Formula	Space group	Theory	Remark	Result
SrGa2O4	Pnma	r²SCAN+D3(BJ)-ATM	-	hole eff. mass (directional harmonic avg.) 1.418 m₀
GaAlB2P4	Cm	r2SCAN meta-GGA	-	hole eff. mass (directional harmonic avg.) 0.290 m₀
NiAl2S4	C2/m	r²SCAN+rVV10	-	hole eff. mass (directional harmonic avg.) 1.015 m₀; G_Hill 25.82 GPa; Hill-averaged Young's modulus 65.03 GPa; maximum zone-centre vibrational frequency of the computational cell 585.5 cm^-1; maximum site-projected spin moment 1.435 μ_B; Poisson's ratio (Voigt–Reuss–Hill average) 0.259
Cu2HgGeS3Se	Cm	EV93	-	hole eff. mass (directional harmonic avg.) 0.438 m₀
YGeNO2	Imma	r2SCAN meta-GGA	-	hole eff. mass (directional harmonic avg.) 0.760 m₀
RaPdO₃	P6₃mc, #186	TM	-	hole eff. mass (directional harmonic avg.) 1.810 m₀
Cd₂Zn₃S₄Se	Imm2, #44	rMS-RPBEl	-	hole eff. mass (directional harmonic avg.) 0.406 m₀
YZn₃InO₆	R3m, #160	DFT (PBEsol)	-	hole eff. mass (directional harmonic avg.) 0.875 m₀; G_Hill 39.07 GPa; Hill-averaged Young's modulus 106.0 GPa; elastic stiffness c11 188.0 GPa; elastic stiffness c12 117.9 GPa
cesium tungstate	I-42m, #121	r2SCAN meta-GGA	doubtful	hole eff. mass (directional harmonic avg.) 7.253 m₀
Al₇P₄Sb₃	R3m, #160	rev-vdW-DF2	doubtful: the gap is so narrow that the bands may be inverted	hole eff. mass (directional harmonic avg.) 0.324 m₀
Ba₂CN₂I₂	C2/m, #12	GLLB-SC	-	hole eff. mass (directional harmonic avg.) 1.354 m₀
CsCdP	P6₃/mmc, #194	DFT (PBEsol)	-	hole eff. mass (directional harmonic avg.) 0.082 m₀; G_Hill 19.93 GPa; Hill-averaged Young's modulus 49.48 GPa; elastic stiffness c11 83.04 GPa; elastic stiffness c12 30.79 GPa